DFT results

According to HSE06, Na₂LiCu₃Ge₆ in R32 has a density of states N(E) averaged over approximately E_F ± 0.4 eV of 0.197 states/eV per atom. At the PBEsol+SOC level, MnFe₂PtPd₂ in C2/m (in the MnFe₂PtNi₂ lattice) shows a net spin moment of 1.52 μB per atom. At the PBEsol+DMFT level, Pt₂FeNi in Imm2 shows a largest long-lived d-shell local moment in the paramagnetic state of 2.698 μB and a largest instantaneous d-electron local moment of 2.881 μB. According to PBEsol, SnZn₅Se₃TeS₂ in Cm has a ρ_calc of 5.960 g/cc, a mean NN distance of 2.478 Å, a lattice parameter a of 12.70 Å, a b of 3.648 Å, a length of lattice vector c of 11.96 Å and a conventional unit-cell parameter β of 118.4 degrees. According to PBEsol, NaLi2LaBi2 in P-3m1 has an elastic stiffness c33 of 63.36 GPa, an elastic stiffness c44 of 31.95 GPa, a VRH Poisson's ratio of 0.189, an isotropic aggregate V_P of 3.439 km s⁻¹, a S-wave velocity of the polycrystalline material of 2.129 km s⁻¹ and a Debye temperature from elastic constants of 238.3 K. According to RS-DDH, Rb₄HfSe₄ in I-42m (ε_biax = +1.5% in the (001) plane) has a computed min. direct gap of 4.348 eV. At the MACE-MPA-0 (machine-learned potential) level, PdCo₂PtGe₂ in Amm2 shows a volume per atom of 13.8 A^3/atom. At the vdW-DF-cx level, Hf₂ZrSiSe₈ in P-42m (remark: doubtful: it includes the strain energy of another functional's geometry) shows a ΔH_f of -0.94 eV atom⁻¹.